{"formula": "CaMgF4 (calcium magnesium fluoride)", "sg": "C2/c", "case": "neutral V_Ca center, 24-atom supercell, referenced to the pure elements", "xc": "DFT-HSE06", "remark": "doubtful: it includes the strain energy of another functional's geometry", "energy of formation [eV]": 14.96}
{"formula": "intermetallic CuInSn", "sg": "P4/nmm", "case": "neutral Cu_In center, 24-atom supercell, referenced to the pure elements", "xc": "DFT-PBEsol", "energy of formation [eV]": 0.79}
{"formula": "ScCoNiGe2", "sg": "I-4m2", "case": "neutral C interstitial, 25-atom cell, from the pure elements", "xc": "PET-OMat-S (machine-learned potential)", "energy of formation [eV]": 2.25}
{"formula": "intermetallic ZrIr", "sg": "P2_1/m", "case": "neutral Ir_Zr center (14-fold site), 32-site supercell, μ_Ir at the Ir-rich limit", "xc": "PET-OMAD-S (machine-learned potential)", "energy of formation [eV]": 0.50}